At the DFT-r2SCAN level, tetragonal Sn₂NiMgLa (space group #129) shows an interband imaginary permittivity ε″ at 3 eV of 14 and an interband imaginary permittivity ε″ at 5 eV of 7.9.
At the DFT-r2SCAN level, monoclinic GaInPd₂ (space group #4) shows an interband imaginary permittivity ε″ at 0.5 eV of 55, an interband imaginary permittivity ε″ at 0.75 eV of 36, an interband imaginary permittivity ε″ at 1 eV of 22, an interband imaginary permittivity ε″ at 1.25 eV of 22, an interband imaginary permittivity ε″ at 1.5 eV of 24 and an interband imaginary permittivity ε″ at 2 eV of 27.